Computed values

DFT (PBEsol) run on amorphous SiO2 with a surface OH density of 4.1 nm⁻², band of the O-H stretch of OH bonded to Hf (the higher in wavenumber of 2 such; one mode per cell) at the reacting site after the step O-H* + O-Hf(OH)3* → (O)2Hf(OH)2* + H2O (earlier: HfCl4 binds at O-H and loses Cl as HCl, then H2O replaces the grafted group's Cl with OH, releasing HCl (three times)), cell area 1.5 nm² (remark: one small patch, and a learned potential made the glass; the product may have lower forms) finished: average interatomic distance in the bonds that stretch = 0.964 Å